Simulation summary

- Sr3Fe2Ge3O12 (space group Ia-3d): r2SCAN+U electric field gradient Vzz at Sr -6.83 ×10²¹ V/m², (Vxx − Vyy)/Vzz at the Sr site 0.49, absolute value of eQV_zz/h at the strontium nucleus 50.3 MHz, frequency of the uppermost Sr NQR line 8.23 MHz, electric field gradient Vzz at Fe 3.22 ×10²¹ V/m², (Vxx − Vyy)/Vzz at the Fe site 0.00
- LaGaTe2 (space group P21/m): r2SCAN+rVV10 electric field gradient Vzz at La -1.63 ×10²¹ V/m², (Vxx − Vyy)/Vzz at the La site 0.49, absolute value of eQV_zz/h at the lanthanum nucleus 8.14 MHz, frequency of the uppermost La NQR line 1.70 MHz, electric field gradient Vzz at Ga -10.1 ×10²¹ V/m², (Vxx − Vyy)/Vzz at the Ga site 0.28
- CuTi4Se8 (space group F-43m): DFT (r2SCAN) electric field gradient Vzz at Cu 0.00 ×10²¹ V/m², electric field gradient Vzz at Ti 1.74 ×10²¹ V/m², (Vxx − Vyy)/Vzz at the Ti site 0.00, absolute value of eQV_zz/h at the titanium nucleus 10.4 MHz, frequency of the uppermost Ti NQR line 2.23 MHz
- Cs4U2V2O13 (space group Pmmn): DFT (r2SCAN) electric field gradient Vzz at U 60.1 ×10²¹ V/m², (Vxx − Vyy)/Vzz at the U site 0.62, electric field gradient Vzz at V 2.49 ×10²¹ V/m², (Vxx − Vyy)/Vzz at the V site 0.98, absolute value of eQV_zz/h at the vanadium nucleus 3.13 MHz, frequency of the uppermost V NQR line 0.601 MHz
- CaRuRhP2 (space group I-4m2): DFT (r2SCAN) electric field gradient Vzz at Ca -1.17 ×10²¹ V/m², (Vxx − Vyy)/Vzz at the Ca site 0.00, absolute value of eQV_zz/h at the calcium nucleus 1.15 MHz, frequency of the uppermost Ca NQR line 0.247 MHz, electric field gradient Vzz at Ru -2.30 ×10²¹ V/m², (Vxx − Vyy)/Vzz at the Ru site 0.00
- Mg2Pt5Cu (space group I4/mmm): DFT (r2SCAN) electric field gradient Vzz at Mg 0.68 ×10²¹ V/m², (Vxx − Vyy)/Vzz at the Mg site 0.44, absolute value of eQV_zz/h at the magnesium nucleus 3.26 MHz, frequency of the uppermost Mg NQR line 0.945 MHz, electric field gradient Vzz at Cu -2.07 ×10²¹ V/m², (Vxx − Vyy)/Vzz at the Cu site 0.00
- CaCuScTeSe2 (space group Cmcm): DFT (r2SCAN) electric field gradient Vzz at Te 7.90 ×10²¹ V/m², (Vxx − Vyy)/Vzz at the Te site 0.22, electric field gradient Vzz at Se 6.60 ×10²¹ V/m², (Vxx − Vyy)/Vzz at the Se site 0.55
- Pt4AuP (space group C2/c): DFT (r2SCAN) electric field gradient Vzz at P 3.28 ×10²¹ V/m², (Vxx − Vyy)/Vzz at the P site 0.50
- RbK2RhCl6 (space group Pmmn): r2SCAN+rVV10 electric field gradient Vzz at Rb 2.36 ×10²¹ V/m², (Vxx − Vyy)/Vzz at the Rb site 0.89, absolute value of eQV_zz/h at the rubidium nucleus 7.62 MHz, frequency of the uppermost Rb NQR line 4.29 MHz, electric field gradient Vzz at K 1.10 ×10²¹ V/m², (Vxx − Vyy)/Vzz at the K site 0.73
- LaMg2 (space group P6/mmm): DFT (r2SCAN) electric field gradient Vzz at La 18.2 ×10²¹ V/m², (Vxx − Vyy)/Vzz at the La site 0.00, absolute value of eQV_zz/h at the lanthanum nucleus 90.7 MHz, frequency of the uppermost La NQR line 19.4 MHz, electric field gradient Vzz at Mg 0.73 ×10²¹ V/m², (Vxx − Vyy)/Vzz at the Mg site 0.00
- Sr2Co2O5 (space group Cm): r2SCAN+U electric field gradient Vzz at Sr -2.59 ×10²¹ V/m², (Vxx − Vyy)/Vzz at the Sr site 0.94, absolute value of eQV_zz/h at the strontium nucleus 19.1 MHz, frequency of the uppermost Sr NQR line 2.94 MHz
- RaBAsO5 (space group P3121): DFT (r2SCAN) electric field gradient Vzz at Ra -24.0 ×10²¹ V/m², (Vxx − Vyy)/Vzz at the Ra site 0.27, electric field gradient Vzz at B -0.75 ×10²¹ V/m², (Vxx − Vyy)/Vzz at the B site 0.74, absolute value of eQV_zz/h at the boron nucleus 0.738 MHz, frequency of the uppermost B NQR line 0.401 MHz